First-principles data

crystal & system & theory & remark & result \\
\hline
As vacancy in the interfacial region between HfO₂ and the Ga-terminated GaAs(001) substrate & at 1.8 Å into GaAs off interface 1, the cation-terminated GaAs (001) upper face bordering HfO₂, with bonds to 4 Ga & TASK & one site in one model; the defect moves or rebonds away from this site; not converged with the cell's size; the same calculation in HSE06 missed its lab check & -1/-3 trap level above the GaAs valence band edge 0.85 eV \\
As vacancy near the heterointerface of In₀.₅Ga₀.₅P grown pseudomorphically on GaAs(001) & 2.1 Å deep in GaAs, measured from interface 1, 4-fold coordinated by Ga & r²SCAN & one site in one model; one charge is only metastable; includes a wider rearrangement of the stack; the same calculation in HSE06 missed its lab check & -1/-2 trap level above the GaAs valence band edge 0.86 eV \\
an As vacancy with added F near the interface of Al2O3 on Ga-terminated GaAs(001) & 1.7 Å into the GaAs from interface 1, the upper cation-terminated (001) face of GaAs against Al2O3 & r²SCAN & one site in one model; a metastable level in HSE06; the same calculation in HSE06 missed its lab check & +2/+1 trap level above the GaAs valence band edge 0.44 eV \\